Computed values

Ti<sub>4</sub>CrMoN<sub>6</sub> in C2/m, #12 was studied in DFT-r2SCAN (remark: doubtful: it includes the strain energy of another functional's geometry), where its formation energy equals -1.47 eV/atom.